Calculated properties

r²SCAN predicts that a neutral In vacancy in Ca3PdIn3Ge2 (P31m) (27-atom cell, from the pure elements) has a ΔE_f of 1.58 eV.
GGA-PBEsol gives the point defect Si_Ge× in Ge2 Hf1 O8 Si1 (C2/m, No. 12) (24 atoms per supercell, pure elements as reference) a ΔE_f of -2.61 eV.
rVV10 gives a neutral Ta-on-Hf antisite (next to 6 Te) in Hf2TaSe3Te3 (P3m1) (36-atom cell, from the pure elements) a ΔE_f of 1.39 eV.
PET-OMat-S (machine-learned potential) predicts that the point defect As_Al× (site 4 of 4) in Al6 As1 Sb5 (Pmm2, No. 25) (48 atoms per supercell, pure elements as reference) has a ΔE_f of 1.29 eV.